Ga-Zn-O in the amorphous phase (Ga:Zn at. ratio 5:1), O atom (bonded to 2 Ga and 1 Zn; 3.40 Å from the defect) at interstitial H (charge -1; as H on metal; nearest metals Ga at 1.5 Å, Zn at 2.2 Å, Ga at 2.7 Å, Ga at 3.0 Å and Ga at 3.3 Å) by LAK on r2SCAN geometries (remark: such values missed their lab check; a learned potential made the glass; usually not the lowest form at this charge; includes a lasting rearrangement of the glass) → ¹⁷O NMR quadrupolar coupling parameter C_Q 4.69 MHz
In-Ga-O in the amorphous phase (In:Ga at. ratio 1:5), O atom (neighbours Ga at 1.81 Å (which has 4 O), Ga at 1.85 Å (4 O), In at 2.18 Å (5 O); 3.27 Å from the defect) at an O vacancy holding one H (charge +1; as H on metal; the missing O was bonded to 1 In and 2 Ga; nearest metals Ga at 1.6 Å, In at 2.3 Å, Ga at 2.7 Å, Ga at 2.9 Å and Ga at 3.2 Å) by HSE06 on r2SCAN geometries (remark: such values missed their lab check; a learned potential made the glass; includes a lasting rearrangement of the glass) → ¹⁷O NMR quadrupolar coupling parameter C_Q 6.20 MHz, asymmetry ηQ of the quadrupole coupling tensor 0.35